Calculated properties

r2SCAN gives orthorhombic samarium chromite a lowest optical vibration at Γ of 95 cm⁻¹.
r²SCAN+rVV10 gives orthorhombic BaZn₂As₂ a lowest optical vibration at Γ of 51 cm⁻¹ and a highest vibration at Γ, without the longitudinal shift of 231 cm⁻¹.
r²SCAN+D4 predicts that silver tetrachloroaurate (AgAuCl₄) [C2/c] has a lowest optical vibration at Γ of 25 cm⁻¹ and a highest vibration at Γ, with the longitudinal shift of 350 cm⁻¹.
r2SCAN gives Hf12TiN7 [R-3] a lowest optical vibration at Γ of 92 cm⁻¹ and a highest vibration at Γ, without the longitudinal shift of 584 cm⁻¹.
r²SCAN+U gives SrNi₂(AsO₄)₂ [R3̄] a lowest optical vibration at Γ of 66 cm⁻¹.
r²SCAN+U gives NiAsO₃ [P1] a lowest optical vibration at Γ of 137 cm⁻¹.
r²SCANh predicts that Ag₈BiRh₇S₁₆ [Cm] has a lowest optical vibration at Γ of 22 cm⁻¹ and a highest vibration at Γ, without the longitudinal shift of 407 cm⁻¹.
r²SCAN+U predicts that Y2Cr2O7 [Fd-3m] has a lowest optical vibration at Γ of 30 cm⁻¹.
r²SCAN+rVV10 predicts that BaBi₂O₄ [C2/m] has a lowest optical vibration at Γ of 38 cm⁻¹ and a highest vibration at Γ, with the longitudinal shift of 673 cm⁻¹.
r2SCAN gives CaYO2(O2) [Cm] a lowest optical vibration at Γ of 129 cm⁻¹.
r²SCAN+D4 gives rhombohedral bismuth telluride [R3̄m] a lowest optical vibration at Γ of 38 cm⁻¹, a highest vibration at Γ, with the longitudinal shift of 146 cm⁻¹ and a static permittivity across the layers of 20.53.
r²SCAN+rVV10 predicts that arsenic dioxide (AsO₂) [Pnma] has a lowest optical vibration at Γ of 48 cm⁻¹, a highest vibration at Γ, with the longitudinal shift of 967 cm⁻¹ and a static permittivity across the layers of 5.64.
r2SCAN gives scheelite gadolinium niobate a lowest optical vibration at Γ of 100 cm⁻¹.
r²SCAN+D4 predicts that cadmium telluromolybdate (CdMoTeO₆) [P4̄2₁m] has a lowest optical vibration at Γ of 44 cm⁻¹, a highest vibration at Γ, with the longitudinal shift of 979 cm⁻¹ and a static permittivity across the layers of 7.48.
r2SCAN gives Lu₁₇MnAl₆O₃₆ [P1] a lowest optical vibration at Γ of 75 cm⁻¹ and a highest vibration at Γ, without the longitudinal shift of 700 cm⁻¹.
r2SCAN gives Y₃U₂O₁₀ [C2/m] a lowest optical vibration at Γ of 106 cm⁻¹.
r2SCAN gives 8H-Ba₂CrTaO₆ a lowest optical vibration at Γ of 50 cm⁻¹.
r²SCAN+rVV10 gives HgCd₄Te₅ [R3m] a lowest optical vibration at Γ of 17 cm⁻¹ and a highest vibration at Γ, with the longitudinal shift of 164 cm⁻¹.
r2SCAN gives Nd₂NiCoO₆ [P2₁/c] a lowest optical vibration at Γ of 91 cm⁻¹.